Calculated properties

Task: estimate the SCAN+rVV10 result for A15 V3Pt.
Answer: density of electronic states g(E) within roughly 0.4 eV on either side of the Fermi level 1.107 states/eV per atom

Q: What does PBEsol give for Mo1 O6 Ta1 V1 in P-421m?
A: The density of electronic states g(E) within roughly 0.4 eV on either side of the Fermi level is 0.328 states/eV per atom, the G_VRH is 114.7 GPa, the Hill Young's modulus E_H is 300.1 GPa, the C11 is 346.0 GPa, the C12 is 254.9 GPa and the C13 is 183.0 GPa.

Task: estimate the r²SCAN+rVV10 result for Cr3 Sc1 W2 in Cm.
Answer: density of electronic states g(E) within roughly 0.4 eV on either side of the Fermi level 0.845 states/eV per atom and formation energy referenced to the C2/m phases of ScCr5 and ScW5 54.67 meV atom⁻¹

Task: estimate the WC result for a neutral Pt vacancy (site 2 of 3) in Pt5Cu3 in R-3m (32-atom cell).
Answer: density of electronic states g(E) within roughly 0.4 eV on either side of the Fermi level 0.736 states/eV per atom

Q: What does PBEsol give for a neutral Ag vacancy (next to 2 Ag, 5 Al and 5 Zn) in Ag3Zn4Al4 in P-1 (33-atom cell)?
A: The density of electronic states g(E) within roughly 0.4 eV on either side of the Fermi level is 0.318 states/eV per atom.

Q: What does r²SCAN+rVV10 give for Al substituting for Fe (12-fold site) in Fe2Ge in P-62m (1 in 18) (remark: doubtful: the cells may differ in a second way, such as a distortion that only some of them made, so their differences needn't come from the stated change)?
A: The density of electronic states g(E) within roughly 0.4 eV on either side of the Fermi level is 0.554 states/eV per atom, the spin polarization ratio near the Fermi energy is -39.83 %, the total magnetic moment per cell is 36.95 μB and the largest on-site spin moment is 2.713 μB.

Task: estimate the r²SCAN+SOC result for Ti2GaN in P63/mmc.
Answer: density of electronic states g(E) within roughly 0.4 eV on either side of the Fermi level 0.411 states/eV per atom

Task: estimate the AM05 result for the neutral germanium self-interstitial (Ge(i)) in Ge2 Mg1 Sr1 Zn2 in P-3m1 (simulation box of 24 atoms).
Answer: density of electronic states g(E) within roughly 0.4 eV on either side of the Fermi level 0.278 states/eV per atom

Q: What does vdW-DF2 give for a gold atom occupying a zinc lattice site (Au(Zn)) in Cu1 Pt9 Zn2 in P4/mmm (doped with 25% gold)?
A: The density of electronic states g(E) within roughly 0.4 eV on either side of the Fermi level is 0.828 states/eV per atom.

Task: estimate the HSE06 result for a cadmium atom occupying a copper lattice site (Cd(Cu)) (site 2 of 4) in Au1 Cu9 Pd2 in P4/mmm (substitution level 1/36).
Answer: density of electronic states g(E) within roughly 0.4 eV on either side of the Fermi level 0.188 states/eV per atom

Task: estimate the r²SCAN+D3(BJ)+SOC result for a neutral Te interstitial in Pt2Te3 in R-3c (30-atom cell).
Answer: density of electronic states g(E) within roughly 0.4 eV on either side of the Fermi level 0.507 states/eV per atom

Task: estimate the PBEsol result for Cd substituting for Zn (next to 1 Ni and 2 Zn) in La2NiZn3 in Pmm2 (1 in 12).
Answer: density of electronic states g(E) within roughly 0.4 eV on either side of the Fermi level 0.788 states/eV per atom